Computed values

Within PBE, a neutral C-on-Si antisite (next to 4 Ge) in Si2CGe (P3m1, No. 156) (32-atom cell) is found to have an average displacement of first-nearest-neighbor atoms away from the defect site of -0.251 angstrom and a maximum host-atom displacement of 0.345 angstrom. Within LDA, a neutral K vacancy in K2TaNbO6 (potassium tantalum niobium oxide) (P4/mmm, No. 123) (30-atom cell) is found to have an average displacement of first-nearest-neighbor atoms away from the defect site of 0.029 angstrom and a maximum host-atom displacement of 0.061 angstrom.